crystal & space group & case & functional & result \\
\hline
rocksalt TiC(110) slab & Fm$\bar{3}$m, #225 & 6.1 Å thick layer & DFT-PBE & average nearest-neighbour interatomic distance 2.031 Å; film thickness (nucleus to nucleus) 4.460 Å; smallest interatomic separation 2.009 Å \\
AlMo & Cmmm & (100) surface, 9.9 Å film & DFT-PBE & average nearest-neighbour interatomic distance 2.655 Å; film thickness (nucleus to nucleus) 8.443 Å; smallest interatomic separation 2.613 Å \\
hcp In(0001) slab & P6$_3$/mmc, #194 & 15.8 Å thick layer & DFT-r2SCAN & average nearest-neighbour interatomic distance 3.293 Å; film thickness (nucleus to nucleus) 13.33 Å; smallest interatomic separation 3.283 Å \\
GaAlO3 & Pmn21 & (100) surface, 7.7 Å film & DFT-PBEsol & average nearest-neighbour interatomic distance 1.733 Å; film thickness (nucleus to nucleus) 7.188 Å; smallest interatomic separation 1.686 Å \\
Ag3In2BiO6 & C2/m & (010) surface, 15.3 Å film & DFT-PBEsol & average nearest-neighbour interatomic distance 2.086 Å; film thickness (nucleus to nucleus) 13.69 Å; smallest interatomic separation 2.017 Å \\
monoclinic Ni$_2$GeSi(001) slab & P2$_1$, #4 & 9.4 Å thick layer & DFT-PBE & average nearest-neighbour interatomic distance 2.312 Å; film thickness (nucleus to nucleus) 8.663 Å; smallest interatomic separation 2.211 Å \\
MgCdZnO3 & Imm2 & (100) surface, 8.3 Å film & DFT-PBEsol & average nearest-neighbour interatomic distance 1.970 Å; film thickness (nucleus to nucleus) 6.852 Å; smallest interatomic separation 1.874 Å \\
orthorhombic Sb$_2$Se$_3$ & Pnma, #62 & 2D sheet, 1 ML & PBE+D3(BJ) & average nearest-neighbour interatomic distance 2.714 Å; distance between the outermost atomic planes 6.207 Å; length of lattice vector a 3.993 Å; length of lattice vector b 9.784 Å \\